DFT results

Sc<sub>2</sub>BGe<sub>2</sub> in I4/mmm
functional: PBE
remark: doubtful
average first-shell bond length around the Ge site: 1.966 Å

Al8C3Ge3 in C2/m
functional: PBEsol
average first-shell bond length around the Ge site: 2.526 Å

NaLiGe<sub>2</sub> in C2/c
functional: PBE
average first-shell bond length around the Ge site: 2.279 Å